{"formula": "CuSn2", "sg": "Fm-3m, No. 225", "case": "on the lattice of IrSn2", "xc": "r2SCAN", "remark": "doubtful", "density of states within about 0.2 eV of the Fermi level [states/eV per atom]": 0.431, "mean Fermi velocity [10⁵ m/s]": 11.70}
{"formula": "cubic perovskite BaVO3", "case": "-1.5% uniaxial strain along [111]", "xc": "PBEsol", "density of states within about 0.2 eV of the Fermi level [states/eV per atom]": 0.334, "spin polarisation near the Fermi level [%]": 10.94, "energy relative to the unstrained cell [meV/atom]": 2.976, "uniaxial stress, positive in tension [GPa]": -5.085}
{"formula": "MgCu2PbSe4", "sg": "I-4, No. 82", "xc": "SCAN+rVV10", "density of states within about 0.2 eV of the Fermi level [states/eV per atom]": 0.258}
{"formula": "Ag2Cu4Ir", "sg": "Imm2, No. 44", "xc": "r2SCAN", "density of states within about 0.2 eV of the Fermi level [states/eV per atom]": 0.527}
{"formula": "Ba2DyBiO6", "sg": "Fm-3m, No. 225", "case": "at 2 GPa", "xc": "PBEsol", "remark": "doubtful: the average over energy may be far from the value at the Fermi level itself, and can even change the other way", "density of states within about 0.2 eV of the Fermi level [states/eV per atom]": 0.345}
{"formula": "Cu2ZnPbS4", "sg": "I-42m", "xc": "mBEEF", "density of states within about 0.2 eV of the Fermi level [states/eV per atom]": 0.266}
{"formula": "VCuZn2", "sg": "P4/mmm, No. 123", "xc": "LDA (VWN)", "remark": "not the ground state", "density of states within about 0.2 eV of the Fermi level [states/eV per atom]": 0.995, "mean Fermi velocity [10⁵ m/s]": 2.429, "largest spin moment on one atom [μB]": 0.000}
{"formula": "SrAuAs", "sg": "P-6m2, No. 187", "case": "-1.2% biaxial strain in the (0001) plane", "xc": "PBEsol", "density of states within about 0.2 eV of the Fermi level [states/eV per atom]": 0.281, "mean Fermi velocity [10⁵ m/s]": 4.012, "energy relative to the unstrained cell [meV/atom]": 4.510, "mean in-plane stress, positive in tension [GPa]": -2.448}
{"formula": "NiAs-type NbS", "sg": "P63/mmc", "case": "-3% uniaxial strain along [1-100]", "xc": "r2SCAN", "density of states within about 0.2 eV of the Fermi level [states/eV per atom]": 0.643, "mean Fermi velocity [10⁵ m/s]": 5.451, "energy relative to the unstrained cell [meV/atom]": 7.557, "uniaxial stress, positive in tension [GPa]": -5.371}
{"formula": "YCuO3", "sg": "Pm-3m", "xc": "TM", "density of states within about 0.2 eV of the Fermi level [states/eV per atom]": 0.207}
{"formula": "PdPtTi2", "sg": "Pm, No. 6", "case": "on the lattice of NiPdTi2", "xc": "vdW-DF-cx", "density of states within about 0.2 eV of the Fermi level [states/eV per atom]": 0.935, "mean Fermi velocity [10⁵ m/s]": 3.171}
{"formula": "Ag2F3", "sg": "P4/mmm, No. 123", "xc": "HISS", "remark": "doubtful: the run may have ended in a false, metastable or unconverged electronic or spin state", "density of states within about 0.2 eV of the Fermi level [states/eV per atom]": 0.238}
{"formula": "Pd2Au3AgIn3", "sg": "P-62m, No. 189", "case": "at 10 GPa", "xc": "r2SCAN", "density of states within about 0.2 eV of the Fermi level [states/eV per atom]": 0.278}
{"formula": "Ca3MgZn2N2Bi2", "sg": "Pm, No. 6", "xc": "r2SCAN", "density of states within about 0.2 eV of the Fermi level [states/eV per atom]": 0.059}
{"formula": "Mg6Rh2Pt", "sg": "P-3m1, No. 164", "xc": "PBEsol", "density of states within about 0.2 eV of the Fermi level [states/eV per atom]": 0.295, "shear modulus (Hill average) [GPa]": 42.07, "Young's modulus (Hill average) [GPa]": 108.4, "elastic constant C11 [GPa]": 164.5, "elastic constant C12 [GPa]": 67.49, "elastic constant C13 [GPa]": 37.93}
{"formula": "MoSn2S4Se2", "sg": "C2/m, No. 12", "xc": "r2SCAN+rVV10", "density of states within about 0.2 eV of the Fermi level [states/eV per atom]": 0.191, "spin polarisation near the Fermi level [%]": 66.16, "largest spin moment on one atom [μB]": 1.645}
{"formula": "HfIr3", "sg": "Pm-3m", "case": "at 2 GPa", "xc": "PBEsol", "density of states within about 0.2 eV of the Fermi level [states/eV per atom]": 0.678, "mean Fermi velocity [10⁵ m/s]": 5.116, "shear modulus (Hill average) [GPa]": 174.7, "Young's modulus (Hill average) [GPa]": 443.5, "elastic constant C11 [GPa]": 470.5, "elastic constant C12 [GPa]": 246.2}
{"formula": "cubic PbVO3", "case": "on the lattice of BaVO3", "xc": "SCAN", "density of states within about 0.2 eV of the Fermi level [states/eV per atom]": 0.340, "spin polarisation near the Fermi level [%]": 100, "largest spin moment on one atom [μB]": 1.066}
{"formula": "Mg6SnAl", "sg": "P4/mmm, No. 123", "case": "+1% biaxial strain in the (100) plane", "xc": "PBEsol", "density of states within about 0.2 eV of the Fermi level [states/eV per atom]": 0.426, "energy relative to the unstrained cell [meV/atom]": 1.339, "mean in-plane stress, positive in tension [GPa]": 0.836}
{"formula": "Sc5Pt4In", "sg": "P4/mmm, No. 123", "xc": "vdW-DF", "remark": "doubtful", "density of states within about 0.2 eV of the Fermi level [states/eV per atom]": 0.651}
{"formula": "TaW7", "sg": "P4/mmm, No. 123", "xc": "LDA (VWN)", "density of states within about 0.2 eV of the Fermi level [states/eV per atom]": 0.371}
{"formula": "V5MoRu4", "sg": "P4/mmm, No. 123", "xc": "r2SCAN", "density of states within about 0.2 eV of the Fermi level [states/eV per atom]": 1.149, "shear modulus (Hill average) [GPa]": 104.3, "Young's modulus (Hill average) [GPa]": 276.5, "elastic constant C11 [GPa]": 410.3, "elastic constant C12 [GPa]": 186.1, "elastic constant C13 [GPa]": 192.2}
{"formula": "Sr2Ni2As2N", "sg": "C2/m, No. 12", "xc": "r2SCAN+rVV10", "density of states within about 0.2 eV of the Fermi level [states/eV per atom]": 0.573}
{"formula": "TiTaCo2Al4", "sg": "Pmm2, No. 25", "case": "-0.75% biaxial strain in the (010) plane", "xc": "PBEsol", "density of states within about 0.2 eV of the Fermi level [states/eV per atom]": 0.399, "energy relative to the unstrained cell [meV/atom]": 1.604, "mean in-plane stress, positive in tension [GPa]": -2.374}